First-principles data

Formula & Space group & Case & Functional & Remark & ²⁹Si isotropic hyperfine coupling constant [MHz] & Anisotropic ²⁹Si hyperfine constant b (A∥ = a + 2b) [MHz] \\
\hline
diamond cubic Si & #227 & Au at a substitutional site complexed with an interstitial F atom ($\mathrm{Au_{Si}}$–$\mathrm{F_{i}}$), charge +1, spin 1/2, about Cs symmetry, nucleus: Si with 4 Si at 2.34 to 2.37 Å, 5.6 Å from the atom with the most spin & HSE & the isotropic part lacks core polarization & -22.4 & -0.71 \\
4H-SiC & - & substitutional O impurity at the C site complexed with an interstitial O atom ($\mathrm{O_{C}}$–$\mathrm{O_{i}}$), 4H polytype, charge +1, spin 1/2, on the hexagonal site of C, about Cs symmetry, nucleus: Si with 4 C at 1.86 to 1.89 Å, 2.97 Å from the atom with the most spin, mean of 2 alike & HSE & this charge is never the stable one; the isotropic part lacks core polarization & -26.9 & -1.41 \\